First-principles data

Compound & Space group & System & Method & Remark & Result \\
\hline
amorphous ZrSiO4 & - & reaction Zr-O + NH3 → Zr-NH2 + H-O of one molecule with one Zr-O bond, at one 1.98 Å bond picked for a low transition state, with the attacked Zr bonded to 6 O, and the leaving O to 2 Zr at an angle of 103° to the bond & PBE0-D3(BJ) on r²SCAN+rVV10 geometries & the same calculation in r2SCAN+rVV10 missed its lab check on reaction energies; a learned potential made the glass; other bonds change too; the search is unsure in glasses with a metal; the attacked bond doesn't fully break & Δ$_r$E relative to the infinitely separated molecule and glass, negative if exoergic -0.48 eV \\
amorphous In-Ga-O with In:Ga = 1:1 & - & hydroxyl's O at interstitial H (charge -1; with two electrons trapped on metals) & r²SCAN & such values missed their lab check; a learned potential made the glass; some sites may ionize in a larger cell; some sites aren't minima in HSE06; most sites include a lasting rearrangement of the glass; most sites are probably less stable than at charge +1 & mean magnitude of the ¹⁷O quadrupolar coupling constant C_Q over 32 sites 5.34 MHz; 32-site minimum of the magnitude of C_Q = eQV_zz/h for O-17 3.15 MHz; ¹⁷O NMR quadrupolar coupling magnitude abs(C_Q), highest of 32 sites 6.90 MHz; SD (1σ) of abs(C_Q) for ¹⁷O over 32 sites 1.03 MHz; size of the quadrupole coupling C_Q of ¹⁷O, mean over the 3 sites where it's bonded to 2 Ga 6.07 MHz; ¹⁷O NMR quadrupolar coupling magnitude abs(C_Q), averaged over the 9 sites with 2 O–In and 1 O–Ga bonds each 5.25 MHz \\
AlH(iPr-amd) adsorbed on Al-terminated NiAl(100) & - & iPr-amd: N,N'-diisopropylacetamidinate & rev-vdW-DF2 & - & shortest Al_ads–Al_surf distance 2.50 angstrom; shortest adsorbate-to-substrate C–Al bond distance 2.06 angstrom; shortest adsorbate-to-substrate N–Al bond distance 2.01 angstrom; Al-C bond length of the adsorbed species 2.50 angstrom; maximum C-C bond length within the adsorbate 1.53 angstrom; Al-N bond length of the adsorbed species 1.98 angstrom \\
polar Pca2_1 Hf$_{0.5}$Zr$_{0.5}$O$_2$(001) slab between the (110) faces of two tungsten electrodes shorted together & - & 8 cation planes thick, ordered alloy, bcc W strained to fit the film, single domain, polarization counted from cubic fluorite, with Ge in place of all the outermost cations at its top interface, polarized toward the top interface & r²SCAN+rVV10 & not checked against measurements; an interface reacted & P$_z$(film center)/P$_z$(bulk) 96 % \\
amorphous In-Ga-Zn oxide (In:Ga:Zn = 2:3:1) & - & O atom (bonded to 1 In and 2 Ga; to 2 In and 2 Ga without the defect; 2.67 Å from the defect) at interstitial H (charge +1; as a hydroxyl; nearest metals Ga at 2.5 Å, In at 2.6 Å, Zn at 2.7 Å, In at 2.8 Å and Ga at 2.8 Å) & HSE06 on r²SCAN geometries & such values missed their lab check; a learned potential made the glass & C_Q(¹⁷O) 5.25 MHz \\
B$_2$Nb & P6/mmm & palladium at an interstitial site & RPBE on r²SCAN geometries & not checked against measurements; it pushes an atom of B off its site & E$_{sol}$(Pd) vs. bulk Pd 6.67 eV \\
an Al vacancy near the interface of Si3N4 on the polar faces of Al0.25Ga0.75N & - & 5.8 Å into the Al0.25Ga0.75N from interface 1, the metal face, (0001), of Al0.25Ga0.75N against Si3N4, at a site bonded to 4 N & HSE06 & one site in one model; the defect moves or rebonds away from this site & total spin magnetisation in charge state +3 0.00 Bohr magnetons; shortest N···N separation across the vacancy, charge state +3 1.26 angstrom \\
hexagonal La2O3 & P-3m1 & Ge on La's site next to Ge on La's site, charge +1, spin 1/2, about C1 symmetry, nucleus: Ge with 3 O at 1.80 to 1.87 Å, part of the defect and with the most spin & PBEsol on HSE06 geometries & this charge is never the stable one; the isotropic part lacks core polarization & isotropic ⁷³Ge hyperfine constant -570 MHz; ⁷³Ge axial hyperfine parameter b (defined by A∥ = a + 2b) -15.8 MHz \\
fluorinated monoclinic HfO2(001), with 7.6 bridging F per nm², then modified (O replaced by 2 F: 5.7 per nm²) & - & recoil ejection of HfF from the surface, kick along the outward normal to the group HfF as a whole, which has 2 Hf-O and 5 Hf-F bonds to the surface and whose Hf lies 1.61 Å below the highest atom, 1.06 nm² cell at 0 K, one trajectory after a recoil of 7.658 eV & r²SCAN molecular dynamics & may be off, as the trajectory didn't conserve energy well & potential energy change ΔV at 20.04 fs along the trajectory 0.99 eV; potential energy change ΔV at 41.04 fs along the trajectory 1.96 eV; potential energy change ΔV at 65.04 fs along the trajectory 3.01 eV; potential energy change ΔV at 98.04 fs along the trajectory 3.82 eV; potential energy change ΔV at 137.04 fs along the trajectory 4.69 eV; potential energy change ΔV at 188.04 fs along the trajectory 4.90 eV \\
the reaction Rh(CH2CHCHCH2)(Cp)* → Rh(cyclo[CCHCHCHCH])(CH2CHCHCH2)* + H* on Rh(100) & - & - & optB88-vdW//rev-vdW-DF2 & the same calculation in rev-vdW-DF2 missed its lab check; an adsorbate's ring lies on the surface, and has nearly left its metal; it probably has a faster way to split & activation barrier relative to the adsorbed reactant 0.51 eV \\
the aqueous equilibrium [RuO(OH)4] + C3H4O4 ⇌ [RuO2(C3H3O4)(OH)(H2O)] + H2O & - & ligand, in any protonation state: malonate & LC-ωPBE-D3(BJ)/SMD//B3LYP-D4 with no outer waters & not checked against measurements, and ωB97M-V/SMD's mean absolute error on binding constants is 9.3 log units & log_10 K (25 °C) 0.6 \\
extra O atom at an interstitial site near the amorphous Al$_2$O$_3$/amorphous InGaZn$_4$O$_7$ interface & - & in a-InGaZn$_4$O$_7$, 6.7 Å from interface 1, bonded to 2 O when q = +2 and to 1 Ga + 1 In + 2 Zn when q = -2 & r²SCAN & one site in one model; the same calculation in HSE06 missed its lab check & effective Hubbard correlation energy U of the defect at charge +1 0.24 eV; effective Hubbard correlation energy U of the defect at charge 0 0.72 eV; effective Hubbard correlation energy U of the defect at charge -1 -0.49 eV \\
(111) surface of silicon with every outermost atom terminated by a single fluorine atom & - & etch step (*Si)SiF3 + Cl2(g) → *SiCl + SiClF3(g) (Cl2 breaking the last Si-Si back bond; once the site has reacted with 2 F2), A$_{cell}$ = 1.15 nm² & HSE06-D3(BJ)//r²SCAN+rVV10 & not checked against measurements; an adsorbed atom starts beneath the surface; may include the relief of strain in an etched pit & energy of the separated products relative to the separated reactants -3.37 eV \\
Ge-I & - & gallium–nitrogen complex ($\mathrm{Ga_{Ge}}$–$\mathrm{N_{Ge}}$), most stable geometry for each charge state & DD-r²SCAN & - & lowest eigenvalue of the elastic dipole tensor in charge state -1, with the Fermi level at the VBM (positive for lattice expansion) -11.8 eV; intermediate principal value of the elastic dipole tensor (positive = expansive) for charge state -1, Fermi level at the VBM -9.1 eV; highest principal component of the elastic dipole tensor, P$_{max}$ (charge state -1, Fermi level at the valence band maximum, positive for expansion of the host) -9.1 eV \\
α-quartz O$_2$Si & - & carbon–copper complex ($\mathrm{C_{O}}$–$\mathrm{Cu_{i}}$), total spin moment of 1 μB in the +2 charge state and 2 μB in the +1 charge state & HISS & may be a broken-symmetry spin state; the spin is unsure & mass-weighted structural difference ΔQ = (Σ m$_i$ ΔR_i²)^½ between charge states +2 and +1 6.96 amu^½ Å; largest atomic displacement between the +2 and +1 charge states 0.77 angstrom \\
SiH$_3$CH$_3$* → CH$_3$* + SiH$_3$* on iPr-amd-precovered (1.3 nm⁻²) Co/Si-terminated CoSi(100) & - & 1.56 nm² cell, iPr-amd: N,N'-diisopropylacetamidinate & optB88-vdW//rev-vdW-DF2 & the same calculation in rev-vdW-DF2 missed its lab check on clean surfaces' barriers; it may split as it lands; the barrier may be too high, as the path starts above the reactants' lowest state & activation barrier relative to the adsorbed reactant 1.07 eV \\
step SiH$_2$I$_2$* → SiHI$_2$* + H* on I-precovered CsCl-type RuSi(110) (Ru/Si termination, 5.1 I nm⁻²) & - & slab cell with a surface area of 0.97 nm² & harmonic transition-state theory on rev-vdW-DF2 & this method missed its lab check on clean surfaces' barriers & log10 k$_{fwd}$ (s⁻¹) at 200 °C 7.6; log10 k$_{fwd}$ (s⁻¹) at 300 °C 8.5; log10 k$_{fwd}$ (s⁻¹) at 400 °C 9.2; log10 of the unblocked reaction probability per gas-surface encounter at 300 °C (no blocking by the layer) -4.6 \\
cubic AlAs & - & aluminum vacancy, total spin moment of 1 μB in the -2 charge state and 0 μB in the -3 charge state & r²SCAN + one-dimensional multiphonon theory with HSE06 coupling & the carrier changes its orbital on the way; such values missed their lab check badly, and real capture can be far faster & direct multiphonon electron capture cross-section at room temperature, charge state -2 1.4e-20 cm² \\
the intermediate in the aqueous cleavage of the Si-O bond of Si(CH3)2(OH)-OSi(OH)3 (a cluster model of a low-k organosilicate) by OH⁻ with N(CH3)4⁺ & - & 3 further explicit waters, etchant at 1 mol/L, its parts already together, associative path; at this point: adduct & B3LYP-D4/C-PCM & - & d(Si–O) for the bond to the leaving group 1.699 angstrom \\
the product complex of the gas-phase protolysis Rh(CH2CHCH2)(CO)2 + CH3CH2OH → Rh(CH3CH2O)(CO)2 + CH3CHCH2 & - & singlet & r²SCAN-D4//ωB97X-D3(BJ) & not checked against measurements & H − H(separated reactants) at 298 K -13.7 kJ mol⁻¹ \\
wurtzite AlN & - & mercury substitutional on aluminum, charge +1, spin 1, about Cs symmetry, nucleus: Al with 4 N at 1.87 to 1.92 Å, 1.92 Å from the atom with the most spin & HSE06 & - & aluminum-27 nuclear quadrupole coupling eQV_zz/h 6.51 MHz; η 0.29; net unpaired spin inside the atomic Voronoi polyhedron 0.000 electrons; site-projected net spin of s character (PAW sphere) -0.002 electrons; atomic p spin population ρ$_p$ (PAW sphere) -0.003 electrons; d-orbital spin population in the atom's PAW sphere 0.003 electrons \\
O vacancy near the nitrided SiO$_2$/4H-SiC interface (polar faces) & - & 5.6 Å into the amorphous SiO2 from interface 1, the Si face, (0001), of 4H-SiC against nitrided SiO2, total charge 0, reaction: Si-Si + HF → Si-F + H-Si & RPBE & one path at one site in one model; may include a change elsewhere in the stack; not checked against measurements & ΔE$_{rxn}$ -2.20 eV \\
AsGa & F$\bar{4}$3m & Ga vacancy at the As core of the Lomer dislocation, Burgers vector 1/2⟨110⟩, line along ⟨110⟩, glide plane (001), core structure: 5/7 ring, one defect per 16.0 Å of line & HSE06 on r²SCAN geometries & not checked against measurements; the crystal between the cell's cores is strongly sheared & most stable charge state at the dislocation core with the Fermi level 47% of the way up the gap -1 e; most stable charge state in the bulk with the Fermi level 47% of the way up the gap -2 e; ε(+3/+1) − E$_{VBM}$ in the bulk 0.19 eV; ε(+1/-2) − E$_{VBM}$ in the bulk 0.51 eV; ε(-2/-3) − E$_{VBM}$ in the bulk 0.71 eV \\
wurtzite GaN & P63mc & Mg on Ga's site next to Mg on Ga's site, charge -1, spin 1/2, about Cs symmetry, nucleus: Ga with 4 N at 1.93 to 1.96 Å, 4.96 Å from the atom with the most spin, mean of 2 alike & r²SCAN on HSE06 geometries & the isotropic part lacks core polarization; in a test radical the isotropic part was over 25% off the all-electron value & isotropic hf interaction constant a of ⁶⁹Ga -13.2 MHz; Ga-69 dipolar hyperfine constant A$_{dip}$ (A∥ = A$_{iso}$ + 2A_dip) 1.76 MHz \\